DFT results

Compound	Space group	Case	Functional	Result	experiment
tetragonal TiPd2	I4/mmm	cadmium on the titanium site (CdTi), 11.1% Cd	r2SCAN meta-GGA	cell length a 3.245 Å; c-axis length 8.748 Å; average bond length at the dopant site (14 nearest neighbors) 2.922 Å; change in average atomic volume 0.871 %	-
monoclinic Cd2ZnTe3	Cc	-	HSE06 hybrid DFT	cell length a 7.858 Å; b lattice parameter 13.64 Å; c-axis length 7.846 Å; ρ_calc 5.631 g cm⁻³; average nearest-neighbor distance 2.724 Å; conventional unit cell angle β 109.3 deg	-
Mo4RuPt2Ni	Amm2	-	r2SCAN meta-GGA	cell length a 4.460 Å; b lattice parameter 5.465 Å; c-axis length 9.565 Å; ρ_calc 13.30 g cm⁻³; average nearest-neighbor distance 2.717 Å; average bond length from Ru to its 12 closest atoms 2.743 Å	-
trigonal Cr2Se3	P-31c	titanium on the chromium site (TiCr) (site 2 of 3), 1 in 16	r2SCAN meta-GGA	cell length a 6.343 Å; c-axis length 11.81 Å; average bond length at the dopant site (6 nearest neighbors) 2.574 Å; change in average atomic volume 0.436 %	-
monoclinic Pt3Si	C2/m	tin on the silicon site (SnSi), 1 in 8	r2SCAN meta-GGA	cell length a 7.800 Å; b lattice parameter 7.849 Å; c-axis length 5.437 Å; average bond length at the dopant site (6 nearest neighbors) 2.623 Å; change in average atomic volume 1.522 %	-
ordered inverse spinel Zn2TiO4	-	manganese on the zinc site (MnZn) (4-fold site), 1 in 8	HSE06 hybrid DFT	cell length a 6.025 Å; c-axis length 8.426 Å; average bond length at the dopant site (4 nearest neighbors) 2.033 Å; change in average atomic volume 0.963 %	-
monoclinic Ca3Pd4Bi2	C2/m	-	r2SCAN meta-GGA	cell length a 10.24 Å; b lattice parameter 4.637 Å; c-axis length 9.003 Å	-
thiogallate-type CdAl2S4	-	-	r2SCAN meta-GGA	cell length a 5.597 Å; c-axis length 10.15 Å	a = 5.552, c = 10.103 Å (CdGa2S4 type)